Calculated properties

| Compound | System | Method | Remark | Lowest-energy charge state over the entire GaAs bandgap [e] |
|---|---|---|---|---|
| normal As-As bond with 2 extra H atoms near the Al2O3/GaAs(001) interface with As termination | 1.0 Å into the GaAs from interface 1, the upper As-terminated (001) face of GaAs against Al2O3 | DFT-HSE06 | one site in one model; shallow levels aren't counted | 0.00 |